Computed values

At the DFT (r2SCAN) level, Cu5PSe4Cl2 (Amm2) shows an energy of formation of -0.29 eV/atom. At the DFT (r2SCAN) level, BaCuPO₄Cl (P2₁2₁2₁, #19) shows an energy of formation of -2.34 eV/atom. According to DFT (r2SCAN), TiAuZnGa (Pmmm) has an energy of formation of -0.38 eV/atom. At the r2SCAN+rVV10 level, C₁₂H₁₇Cl₂NO₄ (P1̄, #2) shows an energy of formation of -0.32 eV/atom. According to DFT (r2SCAN), In₂AgY₃ (P4/mmm, #123) has an energy of formation of -0.52 eV/atom. According to r2SCAN+rVV10, NpCa₂Na₃Se₆ (C2/m, #12) has an energy of formation of -1.69 eV/atom. According to DFT (r2SCAN), GaPtMg₂La (I4mm, #107) has an energy of formation of -0.72 eV/atom. According to r2SCAN+rVV10, MgAg₂Rb₂Br₆ (C2/m, #12) has an energy of formation of -1.29 eV/atom.